DFT results

Crystal; Space group; System; Theory; Result; observed
trigonal Al5O3N3; #157; -; r²SCAN; "ρ_calc 2.97 g/cc; E_coh 6.06 eV per atom"; -
monoclinic Ca11ThC24; #6; -; r2SCANh; "ρ_calc 2.77 g/cc; energy relative to competing phases 106 meV per atom"; -
YPd4Cu6Au2; Immm; -; r²SCAN; "ρ_calc 11.24 g/cc; energy relative to competing phases 16 meV per atom; E_coh 4.22 eV per atom; total DOS at the Fermi energy 0.38 per eV per atom"; -
tetragonal CaGdTl2; #123; -; r²SCAN; "ρ_calc 8.97 g/cc; energy relative to competing phases 14 meV per atom; total DOS at the Fermi energy 0.47 per eV per atom"; -
orthorhombic silicon (Si); #52; -; r²SCAN; "ρ_calc 2.26 g/cc; E_coh 4.57 eV per atom"; "Si (Fd-3m): cohesive energy = 450 kJ/mol (heat of vaporisation); Si (diamond type, Fd-3m): density = 2.33 g/cm³"
monoclinic KCu3Ni3Ga(P2O7)4; #3; -; r2SCAN+U; "ρ_calc 4.06 g/cc; energy relative to competing phases 44 meV per atom"; -
rhombohedral KBa3Ir6O19; #146; -; r²SCAN; "ρ_calc 7.56 g/cc; energy relative to competing phases 13 meV per atom; E_coh 5.01 eV per atom; total DOS at the Fermi energy 0.22 per eV per atom"; -
orthorhombic Mn2Bi; #63; -; r²SCAN; "ρ_calc 7.89 g/cc; energy relative to competing phases 135 meV per atom; E_coh 2.81 eV per atom; total DOS at the Fermi energy 0.43 per eV per atom"; -
Sc13Hf15N29; Cm; -; r2SCAN+rVV10; "ρ_calc 9.24 g/cc; energy relative to competing phases 9 meV per atom; E_coh 7.32 eV per atom; total DOS at the Fermi energy 0.19 per eV per atom"; -
monoclinic Hf6W3Mo2Re6Zn; #5; -; r²SCAN; "ρ_calc 15.91 g/cc; energy relative to competing phases 19 meV per atom; E_coh 6.98 eV per atom; total DOS at the Fermi energy 0.53 per eV per atom"; -
rhombohedral Sr3LaAl8Th4O24; #155; -; r2SCAN+U; "ρ_calc 7.42 g/cc; energy relative to competing phases 95 meV per atom; total DOS at the Fermi energy 0.32 per eV per atom"; -
rhombohedral Ba7Bi2O12; #155; -; r2SCAN+rVV10; "ρ_calc 6.66 g/cc; energy relative to competing phases -32 meV per atom; E_coh 5.04 eV per atom"; -
monoclinic tin(II) phosphite (SnHPO3); #12; -; r²SCAN; "ρ_calc 3.34 g/cc; energy relative to competing phases 20 meV per atom; E_coh 4.53 eV per atom"; -
triclinic CaMo3Se4; #2; -; r²SCAN; "ρ_calc 5.86 g/cc; energy relative to competing phases 36 meV per atom; E_coh 4.60 eV per atom"; -
Ta2W7; Im-3m; no spin; r²SCAN; "ρ_calc 18.69 g/cc; E_coh 8.06 eV per atom; total DOS at the Fermi energy 0.306 per eV per atom"; -
monoclinic Pr2NiZn; #11; -; r²SCAN; "ρ_calc 6.93 g/cc; energy relative to competing phases 17 meV per atom; total DOS at the Fermi energy 0.78 per eV per atom"; -
tetragonal Nb2Ni8TlBi2; #139; -; r²SCAN; "ρ_calc 9.82 g/cc; E_coh 4.51 eV per atom; total DOS at the Fermi energy 0.443 per eV per atom"; -
CaPdAlSi2; I-4m2; -; r²SCAN; "ρ_calc 4.35 g/cc; energy relative to competing phases -5 meV per atom; E_coh 4.48 eV per atom; total DOS at the Fermi energy 0.21 per eV per atom"; -
CsPd14AgBS2; P1; -; r²SCAN; "ρ_calc 8.72 g/cc; energy relative to competing phases 70 meV per atom; E_coh 4.07 eV per atom; total DOS at the Fermi energy 0.73 per eV per atom"; -
orthorhombic Ir2InGa2; #54; -; r²SCAN; "ρ_calc 12.81 g/cc; E_coh 4.84 eV per atom; total DOS at the Fermi energy 0.331 per eV per atom"; -
monoclinic Cu3TiO4; #10; -; r2SCAN+U+rVV10; "ρ_calc 5.54 g/cc; energy relative to competing phases 66 meV per atom"; -
K2Sr7Te8; P-3m1; -; vdW-DF-cx; "ρ_calc 4.50 g/cc; energy relative to competing phases 45 meV per atom"; -
Mg2SnS4; Pnma; -; r²SCAN; "ρ_calc 3.21 g/cc; energy relative to competing phases 10 meV per atom; E_coh 3.80 eV per atom"; density = 3.237 g/cm³ (orthorhombic, single crystal, calculated from X-ray cell)
Al7Sb2Te8; C2; -; r2SCAN+rVV10; "ρ_calc 4.37 g/cc; energy relative to competing phases 24 meV per atom; E_coh 3.47 eV per atom"; -
tetragonal In2Ga4S9; #118; -; r2SCAN+rVV10; "ρ_calc 3.82 g/cc; energy relative to competing phases 73 meV per atom; E_coh 3.74 eV per atom"; -
monoclinic Tl2Ba5Mn5(SO4)12; #3; -; r2SCAN+U; "ρ_calc 4.04 g/cc; energy relative to competing phases 27 meV per atom"; -
orthorhombic Ge8SbTe; #36; -; r2SCAN+D4; ρ_calc 5.30 g/cc; -
HfPt5Sn; P4/mmm; -; r²SCAN; "ρ_calc 17.29 g/cc; energy relative to competing phases 4 meV per atom; E_coh 6.29 eV per atom; total DOS at the Fermi energy 0.10 per eV per atom"; -
orthorhombic RbCu2TaSe4; #40; -; r2SCAN+rVV10; "ρ_calc 5.65 g/cc; energy relative to competing phases -11 meV per atom; E_coh 4.37 eV per atom"; -
cubic Ba3Pt4Zn4; #217; -; r²SCAN; "ρ_calc 9.59 g/cc; E_coh 3.86 eV per atom; total DOS at the Fermi energy 0.288 per eV per atom"; -
(CO2)(TeF6); P2/m; -; r2SCAN+rVV10; "ρ_calc 3.43 g/cc; E_coh 4.08 eV per atom"; -
paramontroseite vanadium dioxide; #62; -; r²SCAN; "ρ_calc 4.35 g/cc; energy relative to competing phases 68 meV per atom; E_coh 6.02 eV per atom; total DOS at the Fermi energy 0.41 per eV per atom"; "density = 4 g/cm³ (paramontroseite, orthorhombic); VO2 (P21/c): cohesive energy = 5.96 eV per atom (heats of formation)"